{"compound": "VRuO₄", "space_group": "Cmmm", "system": "+3% biaxial strain in the (001) plane", "method": "GGA-PBEsol", "first-shell V bond distance (max.) [Å]": 1.937, "ε_⊥ (normal to the (001) plane) [%]": -2.353}